## 2H-silicon carbide in No. 186, at p = 6 GPa
PBEsol results
lattice parameter a: 3.055 Å
cell length c: 5.014 Å
ρ: 3.285 g/cm^3
mean nearest-neighbour (NN) spacing: 1.871 Å
d$_{min}$(Si–first shell): 1.871 Å
longest Si–neighbour distance in the first coordination sphere: 1.884 Å
experiment: SiC (2H wurtzite, P63mc) at ambient pressure: density 3.2 g/cm³ (single crystal, X-ray density, X-ray diffraction); SiC (α, wurtzite, P63mc) at ambient pressure: a = 3.081, c = 5.039 Å

## wurtzite zinc sulphide
PBEsol results
lattice parameter a: 3.779 Å
cell length c: 6.202 Å
ρ: 4.220 g/cm^3
mean nearest-neighbour (NN) spacing: 2.317 Å
d$_{min}$(S–first shell): 2.317 Å
longest S–neighbour distance in the first coordination sphere: 2.320 Å
experiment: a = 3.823, c = 6.256 Å (2H wurtzite, pure end member of linear composition fit), density 4.09 g/cm³ (wurtzite 2H, X-ray density)

## dolomite CaMgC2O6 in R-3
PBEsol results
lattice parameter a: 4.813 Å
cell length c: 15.88 Å
ρ: 2.884 g/cm^3
mean nearest-neighbour (NN) spacing: 1.477 Å
experiment: a = 4.812 Å (dolomite, single crystal, X-ray diffraction), density 2.84 g/cm³ (dolomite, 298 K, approximate)

## Ti$_{2}$CS in No. 194, +2% isotropic strain within the (0001) plane
PBEsol results
lattice parameter a: 3.228 Å
cell length c: 11.02 Å
ρ: 4.669 g/cm^3
mean nearest-neighbour (NN) spacing: 2.245 Å
d$_{min}$(S–first shell): 2.495 Å
longest S–neighbour distance in the first coordination sphere: 2.495 Å
experiment: unstrained Ti2CS (Ti2CS type, P63/mmc): a = 3.209, c = 11.21 Å (298 K); unstrained Ti2CS (211 MAX phase, P63/mmc): density 4.6 g/cm³

## TiAl$_{2}$ in No. 139
r2SCAN results
lattice parameter a: 2.888 Å
cell length c: 11.50 Å
ρ: 3.525 g/cm^3
mean nearest-neighbour (NN) spacing: 2.789 Å
experiment: TiAl2 (I41/amd): density 3.512 g/cm³ (X-ray density)

## Ti in Fm-3m
PBEsol results
lattice parameter a: 4.057 Å
ρ: 4.762 g/cm^3
mean nearest-neighbour (NN) spacing: 2.869 Å
d$_{min}$(Ti–first shell): 2.869 Å
longest Ti–neighbour distance in the first coordination sphere: 2.869 Å
experiment: Ti (P63/mmc): density 4.5 g/cm³ (wire); Ti (fcc, Fm-3m): a = 4.116 Å (film, nanostructure, nanocrystalline, ECR plasma sputtered on NaCl, X-ray and electron diffraction)

## NbSiC2 in P3m1
r2SCAN results
lattice parameter a: 3.224 Å
cell length c: 10.94 Å
ρ: 4.893 g/cm^3
mean nearest-neighbour (NN) spacing: 1.963 Å

## B2 WMo
PBEsol results
lattice parameter a: 3.141 Å
ρ: 14.99 g/cm^3
mean nearest-neighbour (NN) spacing: 2.720 Å